DFT results

## the reaction Ir(CH2CH)(acac)* → Ir(CH2CH)* + acac* on Ir(100), acac: acetylacetonate
optB88-vdW//rev-vdW-DF2 results
remark: this method puts whole depositions too far uphill
ΔE_rxn (species adsorbed separately): 0.04 eV

## hydroxylated ZrO2 (monoclinic) (-111), 4.5 bridging OH/nm^2, reaction O-H* + TaCl5 → O-TaCl4* + HCl (first ligand exchange), cell cross-section 1.33 nm² parallel to the surface
RPBE//r2SCAN+rVV10 results
remark: not checked against measurements
energy of reaction between isolated reactants and isolated products: -0.89 eV
overall reaction energy at the best site found, separated reactants to separated products: -0.82 eV

## the reaction SiH(CH3)3* → Si(CH3)3* + H* on Ni(111)
r2SCAN+rVV10//rev-vdW-DF2 results
remark: not checked against measurements
ΔE_rxn (species adsorbed separately): -1.11 eV

## α-cristobalite SiO2(101) terminated by 4.9 non-geminal single silanol groups per nm², reaction O-TaCl4* + AlHMe2 → O-TaHCl3* + AlMe2Cl (ligand swap with a co-reactant; following O-H* + TaCl5 → O-TaCl4* + HCl; the grafted Ta is bonded to one O and one OH of the surface), cell cross-section 1.63 nm² parallel to the surface
HSE06-D3(BJ)//r2SCAN+rVV10 results
remark: not checked against measurements
energy of reaction between isolated reactants and isolated products: -0.44 eV
overall reaction energy at the best site found, separated reactants to separated products: -0.52 eV
energy change from separated reactants to products still adsorbed on the surface: -1.75 eV
energy of desorption of the gaseous product: 1.32 eV

## Ge(110):H with one H per top Ge, etch step (*Ge)(*GeH)2GeBr + Br2(g) → (*Ge)(*GeH)GeBr2 + *GeHBr (Br2 breaking the Ge-Ge chain bond), simulation cell with a 1.36 nm² cross-section parallel to the surface
HSE06-D3(BJ)//r2SCAN+rVV10 results
remark: not checked against measurements
energy change of reaction from isolated reactants to product, best site found: -0.42 eV

## reaction Ni(Me-amd)2* → Ni(CH3NC(CH3)NCH2)(Me-amd)* + H* on Ni/Si-terminated NiSi(010) (axes b < a < c), Me-amd: N,N'-dimethylacetamidinate
r2SCAN+rVV10//rev-vdW-DF2 results
remark: this method puts whole depositions too far uphill; the surface itself rearranges
ΔE_rxn (species adsorbed separately): -0.44 eV

## HCOOH* → CHOH* + O* on Ru(0001) with 1.3 2,4-dimethylpentadienyl ligands per nm² preadsorbed, 1.59 nm² cell, dmpd: 2,4-dimethylpentadienyl
RPBE//rev-vdW-DF2 results
remark: not checked against measurements; an adsorbed state may be short-lived
ΔE_rxn (species adsorbed separately): 0.01 eV

## elementary step SiI2OCH3* → CH3O* + SiI2* over silicon-terminated ZrSi2(021) indexed with c < a < b
r2SCAN+rVV10//rev-vdW-DF2 results
remark: not checked against measurements
ΔE_rxn (species adsorbed separately): -0.31 eV